formula  symmetry  system  method  remark  result
δ-TiN  -  Se_N center, substituted fraction x = 1/16  PBE  doubtful: it includes the strain energy of another functional's geometry  substitutional energy 4.85 eV
TiVMo2O8  P-1  -  RPBE  -  DOS within ~0.4 eV of EF 0.596 states/eV per atom; spin polarization around the Fermi energy 5.19 %; highest spin moment of any atom 0.951 μ_B
tetragonal ZrS(001)  No. 129  5.4 Å thick film  LDA  -  work function φ 3.44 eV
Mg2ZnO3  P-3m1  neutral O vacancy (next to 3 Mg and 3 Zn), under +1.2% of biaxial strain in the (0001) plane ({111} on the underlying cubic axes), 24-atom cell  HSE06@PBE  -  calculated largest Eg near the Fermi energy 2.981 eV; calculated electronic gap between occupied and empty levels 2.981 eV
Mo2S2SeTe  P3m1  neutral S vacancy (site 2 of 2), 24-atom cell  LDA  -  net μ_spin per cell 0.002 μ_B; highest spin moment of any atom 0.001 μ_B
In4Te2SeS  Cm  -  r2SCAN  -  calculated minimum direct band gap 0.561 eV
trigonal Ga2PN  No. 156  -  PET-OMAD-S (machine-learned potential)  doubtful: the cell and its end members may not have kept one structure  ΔE_mix vs. P63mc GaN and P63mc GaP 253.8 meV/atom
tetragonal Be3Ni(100)  No. 139  6.3 Å thick film  PBEsol  -  DOS within ~0.2 eV of EF 0.430 states/eV per atom